When a random distribution of aluminum vacancies in Zr3Al (Pm-3m, no. 221) (23% of Al sites, equivalent to 5.8 per 100 total lattice sites, no thermal vibrations, isotropic average) is calculated with LDA + Kubo-Greenwood on PBEsol geometries (remark: the extrapolation to zero broadening is over 20% unsure; may be somewhat high, as the method gives the perfect crystal a resistivity too), the residual resistivity is 50.8 μΩ cm and the residual resistivity per defect concentration is 8.8 μΩ cm per % of sites.